Calculated properties

- rutile TiO2 with 2 La for Ti and 1 O vacancy in 8 formula units, lowest arrangement found, (001) film at -2% biaxial strain, space group P1, the ideal rutile cell's axes a ≤ b: GGA-PBEsol (remark: not checked against measurements; the rutile cell is partly reconstructed) lattice constant a 5.003 Å, lattice constant b 5.022 Å, lattice constant c 3.117 Å, volume per formula unit 37.89 Å³, largest deviation of a cell angle from 90° 13.5 degrees
- polar Pca2₁ HfO$_2$ containing La on 12.5% of cation sites together with compensating O-site vacancies on 3.12% of O sites, (001) film, in-plane biaxial strain 0%, a single quasi-random Hf$_{28}$La$_4$O$_{62}$ configuration: GGA-PBEsol (remark: not checked against measurements) lattice constant a 5.261 Å, lattice constant b 5.091 Å, lattice constant c 5.140 Å